With r2SCAN+rVV10, we obtain for CH4N3Rb (rubidium guanidinate) in Pnma a minimum N–H interatomic distance of 1.02 Å, a minimum C–N interatomic distance of 1.34 Å and a minimum Rb–N interatomic distance of 3.01 Å.
Calculations on C7H11N3O3 in P-1 with r2SCAN+rVV10 yield a me* of 12.00 m0.